When a Zn atom (with a share of the trapped electrons; neighbours O at 1.99, 1.99 and 2.17 Å; nearest metal Ga at 2.43 Å; 4.09 Å from the defect) at interstitial H (charge -1; as a hydroxyl; nearest metals In at 2.5 Å, Ga at 2.6 Å, Ga at 2.7 Å, In at 2.8 Å and Ga at 2.9 Å) in InGaZnO<sub>4</sub> with an amorphous structure is calculated with r2SCAN meta-GGA (remark: such values missed their lab check; a learned potential made the glass; metals trap two of the electrons, and in HSE06 such forms are almost never as stable as charge +1), the nuclear quadrupole coupling constant C_Q of ⁶⁷Zn is 26.6 MHz and the EFG tensor asymmetry is 0.63.